DFT results

bond-switch-generated a-SiO₂ of normal density, one CH4 molecule, at one cell's lowest site, centred 3.34 Å from the nearest atom of the undisturbed glass, closest contact H to O 2.93 Å, at rest by r²SCAN+rVV10 (remark: the glass is a bond-switching model) -> harmonic wavenumber of the guest with the glass held still (7th highest mode) 1310 cm-1, harmonic wavenumber of the guest with the glass held still (8th highest mode) 1310 cm-1, harmonic wavenumber of the guest with the glass held still (9th highest mode) 1300 cm-1, harmonic wavenumber of the guest with the glass held still (10th highest mode) 140 cm-1
BPSG oxide with atomic ratios B/Si = 3/14 and P/Si = 2/14 (simulation cell Si₂₈B₆P₄O₇₅), one Kr atom, at one cell's bottleneck, in a ring of 7 Si, 1 B, 3 P and 11 O atoms, centred 2.3 Å from the nearest atom of the undisturbed glass, closest contact Kr to O 2.76 Å, at the transition state by r²SCAN+rVV10 (remark: the glass is a bond-switching model) -> harmonic wavenumber of the guest with the glass held still (highest mode) 170 cm-1, harmonic wavenumber of the guest with the glass held still (2nd highest mode) 80 cm-1
porous organosilicate glass (SiCOH) with two methyl groups to three Si (modelled as Si27C18O45H54), one CH4 molecule, at one cell's bottleneck, centred 3.16 Å from the nearest atom of the undisturbed glass, closest contact H to H 2.90 Å, at the transition state by r²SCAN+rVV10 (remark: the glass is a bond-switching model) -> harmonic wavenumber of the guest with the glass held still (7th highest mode) 1320 cm-1, harmonic wavenumber of the guest with the glass held still (8th highest mode) 1310 cm-1, harmonic wavenumber of the guest with the glass held still (9th highest mode) 1310 cm-1, harmonic wavenumber of the guest with the glass held still (10th highest mode) 120 cm-1